Calculated properties

With DFT (PBE), we obtain for CSi₉ (I4̄) (remark: doubtful) a direction-averaged optical dielectric constant of 13.56 and an orientationally averaged refractive index in the long-wavelength limit of 3.683.
With PBE+D3, we obtain for layered alpha-LiAlO₂ a direction-averaged optical dielectric constant of 3.089.
With PBE+D3(BJ), we obtain for SrHgPBr (Pmm2) (+2% uniaxial strain along [010]) (remark: doubtful) a direction-averaged optical dielectric constant of 7.616 and an orientationally averaged refractive index in the long-wavelength limit of 2.760.
Calculations on Sr₃ZrSn₂O₉ (Pmm2) with DFT (PBEsol) yield a direction-averaged optical dielectric constant of 4.399 and an orientationally averaged refractive index in the long-wavelength limit of 2.097.